| formula | system | method | remark | IR band intensity per simulation cell (electric field along the surface normal) [km/mol] |
|---|---|---|---|---|
| bare Ru(0001) | band of the torsion of CH3 bonded to N (the higher in wavenumber of 2 such; 6 modes per cell) at the reacting site after the step Ta(NMe2)5 → Ta(NMe2)4* + NMe2*, 1.0 nm² cell | r2SCAN+rVV10 | not checked against measurements; the product may have lower forms | 0.3 |
| amorphous InGaZnO4 with 6.9 OH per nm² | band of the O-H stretch of hydrogen-bonded OH bonded to Ga and In (one mode per cell) at the reacting site before the step O-AlCl2* + H2O → O-AlCl(OH)* + HCl (earlier: AlCl3 monomer binds at O-H and loses Cl as HCl), 1.2 nm² cell | r2SCAN+rVV10 | not checked against measurements; one small patch, and a learned potential made the glass | 15 |